DFT results

[PBE+D3(BJ)] SrBiSbO6 in P312, no. 149, (11-20) surface plane, 5.4 Å thin film: ionization potential = 6.4 eV